First-principles data

Formula, Space group, Case, Method, Result
Ga5Al3P6As2, Cm, "Zn substituting for Al (next to 3 As and 1 P), 1 in 6", DFT (r2SCAN), substitution energy E_sub 1.34 eV
Zr3TiV6Ir2, R3m, -, r2SCAN+SOC, volume per atom 16.1 Å^3/atom